DFT results

ordered Rb0.5K0.5O [Imm2, #44] | an optimally tuned hybrid (PBE-based, with a spin-orbit correction) | offset of the lowest direct gap above the band gap, calculated with the optimally tuned hybrid 0.10 eV